- Mn₂Pd₃CuIn₂ [R3m]: r2SCAN meta-GGA number of 3d electrons per manganese atom in filled states 5.4, mean energy of the filled manganese 3d states measured from the Fermi level -3.40 eV, number of 4d electrons per palladium atom in filled states 9.4, mean energy of the filled palladium 4d states measured from the Fermi level -3.37 eV, number of 3d electrons per copper atom in filled states 9.8, mean energy of the filled copper 3d states measured from the Fermi level -3.20 eV
- C₁₀H₇F₃O₃ [P1̄]: r2SCAN+rVV10 number of 2p electrons per fluorine atom in filled states 5.2, occupied F 2p band centre relative to the VBM -6.13 eV
- CrPSeS3 [C2/m]: r2SCAN+rVV10 number of 3d electrons per chromium atom in filled states 4.7, occupied Cr 3d band centre relative to the VBM -1.97 eV, number of 3p electrons per phosphorus atom in filled states 2.8, number of 4p electrons per selenium atom in filled states 4.4, occupied Se 4p band centre relative to the VBM -2.64 eV, number of 3p electrons per sulfur atom in filled states 4.5
- Sn₃(PO₄)₂ (stannous orthophosphate) [C2/c]: r2SCAN meta-GGA number of 5s electrons per tin atom in filled states 1.7, occupied Sn 5s band centre relative to the VBM -3.65 eV, number of 5p electrons per tin atom in filled states 1.0, occupied Sn 5p band centre relative to the VBM -3.77 eV, number of 3p electrons per phosphorus atom in filled states 1.1, occupied P 3p band centre relative to the VBM -6.20 eV
- VWRhIr [I-4m2]: r2SCAN meta-GGA number of 5d electrons per iridium atom in filled states 7.9, mean energy of the filled iridium 5d states measured from the Fermi level -3.62 eV
- La₂Ni₃RhSn₄ [P4̄m2]: r2SCAN meta-GGA number of 5d electrons per lanthanum atom in filled states 2.2, mean energy of the filled lanthanum 5d states measured from the Fermi level -2.39 eV, number of 4f electrons per lanthanum atom in filled states 0.2, mean energy of the filled lanthanum 4f states measured from the Fermi level -1.64 eV, number of 3d electrons per nickel atom in filled states 8.9, mean energy of the filled nickel 3d states measured from the Fermi level -1.86 eV
- TaAl [P2₁/m]: r2SCAN meta-GGA number of 5d electrons per tantalum atom in filled states 4.2, mean energy of the filled tantalum 5d states measured from the Fermi level -2.13 eV, number of 3p electrons per aluminum atom in filled states 2.2, mean energy of the filled aluminum 3p states measured from the Fermi level -3.65 eV
- RbYGeS₃ [P2₁/m]: r2SCAN+rVV10 number of 3p electrons per sulfur atom in filled states 4.8, occupied S 3p band centre relative to the VBM -2.46 eV
- NaGaUCl6 [P-31c]: r2SCAN+U number of 4s electrons per gallium atom in filled states 2.0, occupied Ga 4s band centre relative to the VBM -2.81 eV, number of 4p electrons per gallium atom in filled states 0.7, number of 6d electrons per uranium atom in filled states 2.1, number of 5f electrons per uranium atom in filled states 2.7, occupied U 5f band centre relative to the VBM -0.98 eV
- Zn3PBr2Cl [Pm]: r2SCAN+rVV10 number of 3p electrons per chlorine atom in filled states 5.7, occupied Cl 3p band centre relative to the VBM -3.59 eV
- Zr₃Cu [Cmcm]: r2SCAN meta-GGA number of 4d electrons per zirconium atom in filled states 3.1, mean energy of the filled zirconium 4d states measured from the Fermi level -1.48 eV, number of 3d electrons per copper atom in filled states 9.6, mean energy of the filled copper 3d states measured from the Fermi level -3.80 eV
- BaAg2Sn [R-3m]: r2SCAN meta-GGA number of 5p electrons per tin atom in filled states 3.8, mean energy of the filled tin 5p states measured from the Fermi level -2.32 eV
- Na₂MgThS₄ [P2/m]: r2SCAN meta-GGA number of 6d electrons per thorium atom in filled states 2.3, number of 5f electrons per thorium atom in filled states 0.7, occupied Th 5f band centre relative to the VBM -1.03 eV, number of 3p electrons per sulfur atom in filled states 5.0, occupied S 3p band centre relative to the VBM -1.43 eV
- Ba₂UMoO₆ [Fm3̄m]: r2SCAN+U number of 4d electrons per molybdenum atom in filled states 4.0, occupied Mo 4d band centre relative to the VBM -3.05 eV, number of 2p electrons per oxygen atom in filled states 4.9, occupied O 2p band centre relative to the VBM -3.73 eV
- La₂MgPd₄Si₃ [P4̄m2]: r2SCAN meta-GGA number of 5d electrons per lanthanum atom in filled states 2.2, mean energy of the filled lanthanum 5d states measured from the Fermi level -2.45 eV, number of 4f electrons per lanthanum atom in filled states 0.2, mean energy of the filled lanthanum 4f states measured from the Fermi level -2.04 eV, number of 4d electrons per palladium atom in filled states 9.3, mean energy of the filled palladium 4d states measured from the Fermi level -3.75 eV
- Ba2Ag3In5 [P-4m2]: r2SCAN meta-GGA number of 5p electrons per barium atom in filled states 6.0, mean energy of the filled barium 5p states measured from the Fermi level -13.98 eV, number of 4d electrons per silver atom in filled states 9.8, mean energy of the filled silver 4d states measured from the Fermi level -4.88 eV, number of 5s electrons per indium atom in filled states 1.3, mean energy of the filled indium 5s states measured from the Fermi level -5.37 eV
- Sr₃Ga₂Ge₄ [C2/m]: r2SCAN meta-GGA number of 4s electrons per gallium atom in filled states 1.1, mean energy of the filled gallium 4s states measured from the Fermi level -6.89 eV, number of 4p electrons per gallium atom in filled states 2.1, mean energy of the filled gallium 4p states measured from the Fermi level -4.00 eV, number of 4s electrons per germanium atom in filled states 1.5, mean energy of the filled germanium 4s states measured from the Fermi level -8.46 eV
- Rb₃Tl₃CuCl₈ [C2/m]: r2SCAN+U+rVV10 number of 4p electrons per rubidium atom in filled states 6.0, occupied Rb 4p band centre relative to the VBM -9.37 eV, number of 6s electrons per thallium atom in filled states 1.9, occupied Tl 6s band centre relative to the VBM -3.13 eV, number of 6p electrons per thallium atom in filled states 0.7, number of 3d electrons per copper atom in filled states 9.3
- Sr₂Pt₃AuGa₄ [P4̄m2]: r2SCAN meta-GGA number of 4p electrons per gallium atom in filled states 2.3, mean energy of the filled gallium 4p states measured from the Fermi level -3.27 eV
- MgCrV₃S₈ [R3m]: r2SCAN meta-GGA number of 3d electrons per chromium atom in filled states 4.7, mean energy of the filled chromium 3d states measured from the Fermi level -2.39 eV, number of 3d electrons per vanadium atom in filled states 3.6, mean energy of the filled vanadium 3d states measured from the Fermi level -2.47 eV, number of 3p electrons per sulfur atom in filled states 4.7, mean energy of the filled sulfur 3p states measured from the Fermi level -3.18 eV
- TiGeF6 [Fm-3m]: r2SCAN+U number of 3d electrons per titanium atom in filled states 1.7, occupied Ti 3d band centre relative to the VBM -4.86 eV, number of 4s electrons per germanium atom in filled states 1.9, occupied Ge 4s band centre relative to the VBM -3.88 eV, number of 4p electrons per germanium atom in filled states 0.7, occupied Ge 4p band centre relative to the VBM -5.18 eV
- C₁₆H₁₂N₂O₅Zn [P2₁]: r2SCAN+rVV10 number of 2p electrons per carbon atom in filled states 2.7, occupied C 2p band centre relative to the VBM -5.00 eV, number of 2p electrons per oxygen atom in filled states 4.8, occupied O 2p band centre relative to the VBM -3.09 eV
- Ca₃Ag₂Br₈ [C2/m]: r2SCAN+rVV10 number of 4d electrons per silver atom in filled states 9.9, occupied Ag 4d band centre relative to the VBM -1.78 eV, number of 4p electrons per bromine atom in filled states 5.7, occupied Br 4p band centre relative to the VBM -1.70 eV
- Ta₂NbMo₂ [C2/m]: r2SCAN meta-GGA number of 5d electrons per tantalum atom in filled states 3.9, mean energy of the filled tantalum 5d states measured from the Fermi level -2.06 eV, number of 4d electrons per niobium atom in filled states 4.2, mean energy of the filled niobium 4d states measured from the Fermi level -2.06 eV, number of 4d electrons per molybdenum atom in filled states 5.3, mean energy of the filled molybdenum 4d states measured from the Fermi level -2.10 eV